Computed values

With r2SCAN, we obtain for NiCu$_{2}$Zn$_{3}$ (P4/mmm) a cell length a of 2.671 Å, a c of 10.23 Å, a ρ of 8.687 g cm⁻³, a mean distance to the closest neighbouring atom of 2.529 Å and a mean bond length at the Ni site for 12-fold coordination of 2.549 Å.

With optB88-vdW, we obtain for the (11-20) surface of LaTaSi3 (P63/mmc) (12.4 Å film) a DOS within ~0.2 eV of E$_{F}$ of 0.604 states/eV per atom.

Calculations on a (100)-oriented surface of In$_{2}$GeSTe$_{2}$ (I4mm) (8.4 Å film) with HSEsol yield a calculated E$_{g}$ (direct) of 0.741 eV.

Calculations on a (100)-oriented surface of Y$_{2}$Ge$_{5}$ (Pmmn) (9.7 Å film) with r²SCAN+rVV10 yield a DOS within ~0.2 eV of E$_{F}$ of 0.434 states/eV per atom.

Calculations on Zn$_{2}$SiO$_{4}$ (I$\bar{4}$2m) with PBEsol yield a K$_{0}$ of 108 GPa.

With PBEsol, we obtain for a (001)-oriented surface of ScAgTe$_{2}$ (P$\bar{4}$2$_{1}$m) (13.7 Å film) an electron affinity of 4.21 eV.

Calculations on a (11$\bar{2}$0)-oriented surface of PtAgCu$_{5}$Al (R3m) (8.3 Å film) with PET-OMat-S (machine-learned potential) yield a surface energy of 1.27 J/m^2.

With HSE06, we obtain for Mg$_{4}$NiCu (P4/mcc) a DOS within ~0.4 eV of E$_{F}$ of 0.308 states/eV per atom.